Computed values

crystal; symmetry; theory; remark; B_0 [GPa]
AlAu5; No. 123; hybrid DFT (HSE06); doubtful: it relaxed to a cell whose proportions differ from the given one's by over 8%; 142
Al3NiMn2; No. 123; MACE-MPA-0 (machine-learned potential); -; 138
Zr4ZnCdN; P-1; MACE-MPA-0 (machine-learned potential); -; 113
Cd3Ni6V2Ta; No. 65; DFT (r2SCAN); -; 160